DFT results

## Cd3Pb3S2SeTe3 (Cm, no. 8)
DFT (PBE) results
average distance between Se and its 6 nearest neighbours: 3.009 angstrom
average distance between S and its 6 nearest neighbours: 2.935 angstrom

## O12Se3Te (P-1, no. 2)
DFT (PBE) results
average distance between Se and its 6 nearest neighbours: 1.855 angstrom